First-principles data

HCOOH adsorbed on Mo(110) precovered with 1.7 PhEt per nm², 1.75 nm² cell, PhEt: ethylbenzene by rev-vdW-DF2 (remark: the search may have missed a lower arrangement of the layer) -> shortest bond from adsorbate O to surface Mo 2.17 Å, shortest bond from adsorbate C to surface Mo 2.20 Å, longest O-C bond length within the adsorbate 1.49 Å, C-H bond length within the adsorbate 1.11 Å, O-H bond length within the adsorbate 0.98 Å